Compound & Space group & Functional & B$_0$ [GPa] \\
\hline
PbHgTe$_2$ & C2/m, No. 12 & SevenNet-0 (machine-learned potential) & 23 \\
Mn$_{13}$Fe$_3$ & Amm2, No. 38 & MEAM (force field) & 141 \\
Ta$_3$FePt & Cmme, No. 67 & EAM (force field) & 170 \\
Fe$_3$Al$_3$Si & R$\bar{3}$m, No. 166 & r2SCAN meta-GGA & 181 \\
SrPb$_5$Se$_6$ & C2/m, No. 12 & PET-OMat-S (machine-learned potential) & 47 \\
SnGeSe$_3$ & P$\bar{3}$1m, No. 162 & r2SCAN+rVV10 & 31 \\
FeSn4 & P4/mcc & DFT (PBEsol) & 68 \\
tetragonal TlInSe2 & I4/mcm & DFT (PBEsol) & 30 \\